Calculated properties

Calculations on Li3GaN2 (space group Ia-3) (-1% biaxial strain in the (110) plane) with PBEsol yield a CBM effective mass of 0.35 m0.
With r2SCAN+rVV10+SOC, we obtain for monoclinic ordered GaTeCl0.5Br0.5 (space group Cm) a CBM effective mass of 0.33 m0.
With HSE06, we obtain for tetragonal OsIn3 (space group P4_2/mnm) a CBM effective mass of 0.51 m0.
With MS2, we obtain for rhombohedral ZnAl4As4S (space group R3m) (-3.6% biaxial strain in the (0001) plane) a CBM effective mass of 0.34 m0.